DFT results

MS-B86bl predicts that a (0001) surface slab of Ru4Co (t_film ≈ 11 Å, surface ∥ parent {111}_cubic) (remark: doubtful) has a net moment of 0.35 μB per atom. LC-ωPBE predicts that magnesium incorporated on the aluminum sublattice (site 1 of 2) in In2Al3N5 (C2) (site fraction 1/9) (remark: doubtful) has a theoretical widest gap near the Fermi level of 4.788 eV and a theoretical gap between filled and empty levels of 4.788 eV. HSE06 predicts that the (101) facet of Rh4Pt (I4/m) (film 9.7 angstroms in thickness) has a work function of 4.73 eV. r²SCAN+rVV10 gives the (101) facet of Rh4CoAl5 (P4/mmm) (film 11.6 angstroms in thickness) a work function of 3.98 eV. LDA predicts that a neutral sulfur-on-selenium antisite defect (site 5 of 7) in Hf2Ti2SSe7 (P3m1) (36-atom simulation cell) has a density of states within about 0.4 eV of the Fermi level of 0.289 states/eV per atom. r2SCAN predicts that Hf2Zr4Sn2Ge (Amm2) has a volume of 21.7 Å³ per atom. HLE16 predicts that RbGeSbBr6 (P312) has a mean electronic relative permittivity of 3.352, a long-wavelength refractive index (mean over directions) of 1.831 and a birefringence (extraordinary less ordinary index) of -0.280. r2SCAN gives the (11-20) facet of NiAgCu3 (R3m) (film 6.5 angstroms in thickness) a work function of 4.31 eV. HSEsol predicts that the (100) surface of YGe (Pnma) (7.9 Å film) has a theoretical band gap of 0.00 eV. In the lab, bulk YGe (Cmcm) shows a band gap of 0 eV (metallic, no gap). PBEsol+DMFT gives Mn8Si (I4/mmm) a largest lasting moment of a d shell in the paramagnet of 0.545 μB and a largest instantaneous moment of a d shell of 2.093 μB. PBEsol gives the (001) facet of GaAlP2 (P21/m) (film 19.3 angstroms in thickness) an electron affinity of 4.07 eV. vdW-DF-cx predicts that the (010) surface of FeCo6Ga3 (P21/m) (8.0 Å film) has a density of states within about 0.2 eV of the Fermi level of 1.041 states/eV per atom, a spin polarisation near the Fermi level of -51.96 % and a largest spin moment on one atom of 2.827 μB. MACE-MPA-0 (machine-learned potential) predicts that NaLi3H12Si8O24 (P1) has an energy of formation of -2.22 eV per atom. r2SCAN predicts that neutral hydrogen in an interstitial position in AuCoO2 (P63/mmc) (32-atom simulation cell) has a largest shift of a host atom of 0.085 Å. MS-PBEl predicts that a neutral tin-on-germanium antisite defect in GeSi3C3Sn (Pm) (32-atom supercell, referenced to the pure elements) (remark: doubtful: it includes the strain energy of another functional's geometry) has a defect formation energy of 2.06 eV. HSE03 predicts that the (110) facet of CaYRh2 (P4/mmm) (film 7.1 angstroms in thickness) has a work function of 3.57 eV.